{"compound": "one Ar atom on free-standing monolayer 1H-MoS2 with one Mo vacancy", "method": "rev-vdW-DF2 on r²SCAN+rVV10 geometries", "remark": "r2SCAN+rVV10 missed its lab check on the few such cases measured; a lower site may be missing; partly strain, at r2SCAN+rVV10's lattice constant", "activation energy for permeation from the physisorbed state [eV]": 4.19}